First-principles data

Crystal & Symmetry & Functional & Remark & Result \\
\hline
Co₂GaGe₂ & P3̄m1, no. 164 & SevenNet-l3i5 (machine-learned potential) & without LO-TO splitting & highest-frequency Γ mode without LO–TO splitting 288 1/cm \\
Pd2AuInSn & P3m1 & MACE-MPA-0 (machine-learned potential) & - & lowest zone-center optical phonon frequency (negative if imaginary) 49.32 1/cm \\